{"compound": "reaction Al(C2H5)3* → Al(C2H5)2* + C2H5* on Al-terminated θ-CuAl2(001) precovered with 1.1 dmap per nm²", "system": "1.83 nm² cell, dmap: 1-dimethylamino-2-propoxide", "method": "harmonic transition-state theory on r2SCAN+rVV10//rev-vdW-DF2", "remark": "the same calculation in rev-vdW-DF2 missed its lab check on clean surfaces' barriers; the saddle has no imaginary mode on a rigid slab; the saddle is mainly another motion than the bond's breaking; may be too fast, as any rise to the separated fragments isn't counted", "log10 of the reaction probability per collision from the gas (300 °C, if the layer doesn't block it)": 0.0}
{"compound": "amorphous InGaZnO4 of low density (5.53 g/cm³)", "system": "In atom (bonded to 5 O; 2.60 Å from the defect) at interstitial H (charge +1; as a hydroxyl; nearest metals In at 2.6 Å, In at 2.6 Å, In at 2.7 Å, Ga at 2.8 Å and Ga at 2.8 Å)", "method": "HSE06 on r2SCAN geometries", "remark": "such values missed their lab check, which had only other elements; a learned potential made the glass; includes a lasting rearrangement of the glass", "quadrupole coupling C_Q of ¹¹⁵In [MHz]": 264}
{"compound": "hafnium orthosilicate", "space_group": "I41/amd", "system": "phosphorus-for-silicon substitution (P(Si)), charge -2, spin 1/2, about C1 symmetry, nucleus: P with 3 O at 1.66 to 1.80 Å and 1 Si at 2.44 Å, part of the defect and with the most spin", "method": "HSE06", "remark": "this charge is never the stable one; the isotropic part lacks core polarization", "isotropic ³¹P hyperfine coupling a [MHz]": 1876, "axial ³¹P hyperfine coupling b (A∥ = a + 2b) [MHz]": 188}
{"compound": "second transition state in the aqueous cleavage of the Si-O bond of SiH-O at a corner of the cage Si4O6, whose other corners bear H (a cluster model of hydrogen silsesquioxane) by HF2⁻", "system": "3 further explicit waters, etchant at 1 mol/L, associative path; at this point: Si-O breaks", "method": "B3LYP-D4/C-PCM", "Si-O distance (bond to the leaving group) [Å]": 2.230, "magnitude of the imaginary frequency [cm-1]": 148}
{"compound": "Kr–Mo pair (neutral atoms, isolated)", "system": "lowest state found, positive when the dipole vector (− to +) points toward Mo", "method": "scalar-relativistic r2SCAN", "dipole moment (0.7 Å apart) [D]": -2.18, "dipole moment (0.8 Å apart) [D]": -2.17, "dipole moment (0.9 Å apart) [D]": -1.31, "dipole moment (1 Å apart) [D]": -0.39, "dipole moment (1.1 Å apart) [D]": -1.07, "dipole moment (1.2 Å apart) [D]": -0.88}
{"compound": "dissociation of aqueous C3H4NS⁺ into H⁺ and C3H3NS", "system": "ligand, in any protonation state: thiazole", "method": "ωB97M-V/SMD//B3LYP-D4 with 12 explicit outer waters", "remark": "the method's mean absolute error on like measurements is 1.1 log units", "pKa at 25 °C": 2.3, "standard Gibbs energy of reaction at 25 °C [kJ/mol]": 13.1}
{"compound": "gas-phase dissociative electron attachment e⁻ + P(iPr)Cl2 → PCl2 + iPr⁻", "method": "ωB97M-V//ωB97X-D3(BJ)", "remark": "not checked against measurements", "thermochemical threshold energy at 0 K [eV]": 3.13}
{"compound": "bixbyite indium sesquioxide", "space_group": "Ia-3", "system": "sulfur-for-oxygen substitution (S(O)), charge +3, spin 1/2, about C1 symmetry, nucleus: O with 4 In at 2.07 to 2.31 Å, 3.26 Å from the atom with the most spin", "method": "HSE06", "remark": "this charge is never the stable one", "net p spin on the atom (in its PAW sphere) [electrons]": 0.051}
{"compound": "AlN (10-10) surface, NH2:Al = 1:1 and H:N = 1:1 in the top layer, NH2 on Al and H on N", "system": "reaction N-AlMe2* + NH3 + NH3 → N-AlMe(NH2)* + CH4 + NH3 (co-reactant's ligand exchange; following N-H* + AlMe3 → N-AlMe2* + CH4; the grafted Al is bonded to one N and one NH2 of the surface), 0.93 nm² slab cell", "method": "ωB97M-V//r2SCAN+rVV10", "remark": "r2SCAN+rVV10 missed its lab check on barriers; a higher saddle may lie on the way", "activation barrier (from the adsorbed state) [eV]": 2.26, "transition-state energy (relative to the separated reactants) [eV]": 1.49, "reverse barrier (from the adsorbed products) [eV]": 2.73}
{"compound": "iridium", "space_group": "Fm-3m", "system": "F–vacancy complex, F neighboring 9 Ir, incl. vacancy formation, μ_F from F2(g)", "method": "r2SCAN+rVV10 on rescaled r2SCAN geometries", "remark": "not checked against measurements", "solution energy (without zero-point energy) [eV]": 1.75, "solution energy (with zero-point energy from r2SCAN) [eV]": 1.76}
{"compound": "freestanding (011)-oriented ZrO2 thin film 8 cation layers thick, cut from the ferroelectric orthorhombic Pca2_1 phase", "system": "polar axis along c, 4 H2O adsorbed on each surface and 1 H⁺ transferred from the positive to the negative surface per 38 Å² cell", "method": "r2SCAN+rVV10", "remark": "not checked against measurements", "effective coordination number in cation layer 7 (counted from the polarization's positive face)": 6.7, "effective coordination number in cation layer 8 (counted from the polarization's positive face)": 6.4}
{"compound": "cerium(IV) oxide", "space_group": "Fm-3m", "system": "cubic fluorite, shear plane (001), shear direction [110], all other σij = 0", "method": "HSE06 on r2SCAN geometries", "remark": "past the first instability in r2SCAN; on a coarse k-mesh that may miss the band edges", "band gap (at r2SCAN's highest stress) [eV]": 3.81}
{"compound": "gas-phase dissociative ionization e⁻ + Pt(acac) → Pt⁺ + acac + 2 e⁻", "system": "acac: acetylacetonato", "method": "r2SCAN-D4//ωB97X-D3(BJ)", "remark": "not checked against measurements; includes a large, rough spin-orbit shift", "thermochemical threshold energy at 0 K [eV]": 12.30}
{"compound": "CsCl-type YAg", "system": "at the r2SCAN equilibrium geometry", "method": "LAK + Boltzmann transport with a constant mean free path", "remark": "the same calculation in r2SCAN missed its lab check", "apparent carrier density from the size of the mean Hall coefficient at 295 K [×10²² cm⁻³]": 6.13, "Hall mobility at 295 K per nm of mean free path [cm²/(V s)]": 0.825}
{"compound": "monoclinic HfO2(-111) ALD starting surface with 2.3 terminal hydroxyls and 2.3 bridging hydroxyls (OH) per nm²", "system": "reaction (O)2HfCl2* + H2O → (O)2HfCl(OH)* + HCl (co-reactant's ligand exchange; following O-H* + HfCl4 → O-HfCl3* + HCl and then O-H* + O-HfCl3* → (O)2HfCl2* + HCl; the grafted Hf is bonded to two O of the surface), 1.31 nm² slab cell", "method": "RPBE//r2SCAN+rVV10", "remark": "r2SCAN+rVV10 missed its lab check on barriers; a higher saddle may lie on the way; the products lie above the transition state; the reference surface relaxed to a lower form; the saddle covers only part of the step", "activation barrier (from the adsorbed state) [eV]": 1.04, "transition-state energy (relative to the separated reactants) [eV]": 0.18, "overall barrier (largest rise from any state to a later one, desorption included) [eV]": 1.30}
{"compound": "wurtzite Al0.67Sc0.33N(0001) thin-film capacitor with its top and bottom Al(111) electrodes shorted together", "system": "8 cation planes thick, ordered alloy with zigzag chains of the rarer cation, fcc Al strained to fit the film, abrupt single-domain model, with 1/3 F added for each outermost cation at its top interface, polarized away from the top interface", "method": "TASK on r2SCAN+rVV10 geometries", "remark": "the same calculation in HSE06 missed its lab check; an electrode reconstructed", "electron barrier (interface that the polarization points away from) [eV]": 2.15, "electron barrier (interface that the polarization points toward) [eV]": 1.40, "hole barrier (interface that the polarization points away from) [eV]": 1.62, "hole barrier (interface that the polarization points toward) [eV]": 2.37}
{"compound": "tetragonal (P42/nmc) ZrO2 with Ce on 9.38% of the cation sites", "system": "stress-free, one quasi-random Zr29Ce3O64 cell", "method": "r2SCAN+rVV10", "remark": "this method missed its lab check", "mean static permittivity (at fixed strain)": 45.2, "lowest principal static permittivity (at fixed strain)": 20.5, "middle principal static permittivity (at fixed strain)": 55.3, "highest principal static permittivity (at fixed strain)": 59.8}
{"compound": "amorphous In-Ga-Zn-O (In:Ga:Zn = 10:1:1)", "system": "O atom (bonded to 3 In and 1 Zn at 1.96 to 2.28 Å), pristine, quenched model 3", "method": "r²SCAN", "remark": "such values missed their lab check; a learned potential made the glass", "quadrupole coupling C_Q of ¹⁷O [MHz]": 3.70, "field-gradient asymmetry η": 0.38}
{"compound": "amorphous Ga2O3", "system": "O atom (bonded to 3 Ga; 2.46 Å from the defect) at an O vacancy (charge +2; the missing O was bonded to 3 Ga; nearest metals Ga at 2.1 Å, Ga at 2.1 Å, Ga at 2.3 Å, Ga at 2.7 Å and Ga at 3.1 Å)", "method": "r²SCAN", "remark": "such values missed their lab check; a learned potential made the glass", "quadrupole coupling C_Q of ¹⁷O [MHz]": 6.07, "field-gradient asymmetry η": 0.33}
{"compound": "dissociative electron capture by gaseous SiFCl2Br to give SiFCl2⁻ and atomic bromine", "method": "r2SCAN-D4//ωB97X-D3(BJ)", "remark": "not checked against measurements", "thermochemical threshold energy at 0 K [eV]": 1.38}
{"compound": "gas-phase dissociative ionization e⁻ + InHEt → InEt⁺ + H + 2 e⁻", "method": "CCSD(T)//ωB97X-D3(BJ)", "remark": "not checked against measurements", "thermochemical threshold energy at 0 K [eV]": 8.38}
{"compound": "SiCl2F adsorbed on the Co/Si-terminated CoSi(100) surface", "method": "optB88-vdW//rev-vdW-DF2", "remark": "the same calculation in rev-vdW-DF2 missed its lab check", "formation energy (against HF(g), SiH4(g), HCl(g) and H2(g)) [eV]": -4.33}
{"compound": "(0001) facet of a graphite crystal", "system": "one impact of a neutral 14 eV Ar atom, configuration of maximum force on the projectile, approach at 45° from perpendicular, extrapolated incoming path passing two first-layer C atoms at 1.90 and 1.47 Å, target temperature 0 K", "method": "r2SCAN+rVV10 on r2SCAN geometries", "remark": "not checked against measurements; one trajectory, not a mean", "potential energy (relative to the slab at rest and the projectile far away) [eV]": 5.02}
{"compound": "4H-silicon carbide", "system": "vacancy-mediated aluminum diffusion on the silicon sublattice, path: the lowest for long-range travel within one plane, charge -1", "method": "HSE06", "remark": "the pair may not be bound; not checked against measurements", "migration barrier [eV]": 5.39}